Computed values

| crystal | system | theory | remark | equilibrium charge state over the entire bandgap of amorphous InGaZnO₄ [e] |
|---|---|---|---|---|
| an O vacancy with added F near the interface of amorphous SiO2 on amorphous InGaZnO4 | 3.1 Å into the amorphous InGaZnO4 from interface 2 | HSE | one site in one model; shallow levels aren't counted | 1 |